DFT results

Calculations on a single HF molecule on a pristine free-standing InSe monolayer with transition-state theory on r2SCAN+rVV10 (remark: not checked against measurements; bonds of the sheet break open; the molecule splits and forms again on the way; rough, by a factor of ten or more; no tunnelling) yield a log10 of the rate of crossing the barrier through the sheet in s⁻¹ (per opening, from the gas at 1 bar, 25 °C) of -18.2, a log10 of the prefactor for crossing the barrier through the sheet in s⁻¹ (per opening, from the gas at 1 bar, 25 °C) of 6.0, a log10 of the rate of crossing the barrier through the sheet in s⁻¹ (per opening, from the gas at 1 bar, 400 °C) of -5.3 and a log10 of the prefactor for crossing the barrier through the sheet in s⁻¹ (per opening, from the gas at 1 bar, 400 °C) of 5.4.

Calculations on single B atom on free-standing 1H-WS2 (monolayer), two S vacancies, one per face, at the shortest possible distance with transition-state theory on HSE06-D3(BJ) on r2SCAN+rVV10 geometries (remark: not checked against measurements; bonds of the sheet break open; only between two bound sites, not for getting free; leaving the opening costs more; rough, by a factor of ten or more; no tunnelling) yield a log10 of the rate of crossing the barrier through the sheet in s⁻¹ (from where it lands, 25 °C) of -0.2 and a log10 of the rate of crossing the barrier through the sheet in s⁻¹ (from where it lands, 400 °C) of 7.2.